We ran WC on CrMo in Pm-3m, No. 221 (remark: doubtful: it includes the strain energy of another functional's geometry) and found that its mixing energy relative to Cr and Mo in the Im-3m structure is 60.50 meV/atom.